Computed values

Task: estimate the DFT-LDA result for a (110) slab of MoCo2Al (space group No. 123) (9.5-Å-thick slab).
Answer: calculated band gap 0.0 eV

Task: estimate the HSE06 hybrid DFT result for a (101)-oriented slab of Ti5Sb3 (roughly 7 Å in thickness, outermost Ti sites occupied by Zr).
Answer: calculated band gap 0.0 eV

Task: estimate the HSE06 hybrid DFT result for YCoRuGe2 (space group No. 119).
Answer: calculated band gap 0.0 eV

Task: estimate the HISS result for a (111) slab of BaBi3 (space group No. 221) (11.7-Å-thick slab).
Answer: calculated band gap 0.0 eV